DFT results

Y6PoO12 [R-3] | r2SCAN | distance to the next valence band 0.00 eV
Tb<sub>2</sub>NdLi<sub>3</sub>Se<sub>6</sub> [C2/m] | r2SCAN | distance to the next valence band 0.09 eV
C<sub>6</sub>H<sub>6</sub>O<sub>5</sub>S [P2<sub>1</sub>/c] | r²SCAN+rVV10 | distance to the next valence band 0.00 eV
SrCO<sub>3</sub> (strontium carbonate) [C2/m] | r2SCAN | distance to the next valence band 0.22 eV
Cs2SrAs2O6 [R-3m] | r2SCAN | distance to the next valence band 0.72 eV
CaAl2SiO6 [Cc] | r2SCAN | distance to the next valence band 0.00 eV
NbAlCa<sub>2</sub>O<sub>6</sub> [P2<sub>1</sub>/c] | r2SCAN | distance to the next valence band 0.00 eV
KAgBeBr4 [P21/m] | r²SCAN+rVV10 | distance to the next valence band 0.00 eV
NH<sub>4</sub>AuWSe<sub>4</sub> [I-4] | r²SCAN+rVV10 | distance to the next valence band 0.23 eV
Zn<sub>2</sub>TiO<sub>4</sub> (dizinc titanate) [P4<sub>3</sub>22] | r2SCAN | distance to the next valence band 0.00 eV
ordered K<sub>0.5</sub>Li<sub>0.5</sub>CaCl<sub>3</sub> [R3] | r²SCAN+rVV10 | distance to the next valence band 0.00 eV
C10H8BrN [P21/c] | r²SCAN+rVV10 | distance to the next valence band 0.00 eV